Compound, Space group, Method, Remark, ΔH_mix relative to ZrFe4Si2 (P42/mnm) and ZrFe4Ge2 (P42/mnm) [meV atom⁻¹]
Zr2Fe8SiGe3, Amm2, rMS-RPBEl, doubtful: it includes the strain energy of another functional's geometry, -0.719